1. W-doped InGaZnO4 (R3m, 25% of Zn sites substituted, 3.1×10²¹ cm⁻³), ordered uncharged dopants of point symmetry m, crystal with separate gallium and zinc layers, r2SCAN-optimized lattice of the undoped material, spin-orbit effects ignored: LAK on r2SCAN geometries (remark: not checked against measurements; another form is close in energy, and other methods may prefer it; its carriers are neither clearly free nor bound; the valence band edge is ill-defined) mean energy of the lowest majority-spin W d level in the conduction band (above the valence band edge) 2.44 eV, bottom of the lowest majority-spin W d level in the conduction band (above the valence band edge) 1.95 eV, top of the lowest majority-spin W d level in the conduction band (above the valence band edge) 3.72 eV, occupancy of the lowest majority-spin W d resonance in the conduction band 100 %, share on W of the lowest majority-spin W d level in the conduction band 67 %
2. rhombohedral (R3m) InGaZnO4 in which 6.25% of the In is replaced by W ([W] = 7.7×10²⁰ cm⁻³), crystal with Ga and Zn in separate layers, periodic array of neutral dopants, at the undoped r2SCAN lattice, site symmetry 3m, no spin-orbit coupling: r²SCAN (remark: not checked against measurements; dopant states pin the Fermi level, so the carrier count is an estimate) mean energy of the lowest majority-spin W d level in the conduction band (above the valence band edge) 2.12 eV, bottom of the lowest majority-spin W d level in the conduction band (above the valence band edge) 2.09 eV, top of the lowest majority-spin W d level in the conduction band (above the valence band edge) 2.17 eV, occupancy of the lowest majority-spin W d resonance in the conduction band 100 %, share on W of the lowest majority-spin W d level in the conduction band 72 %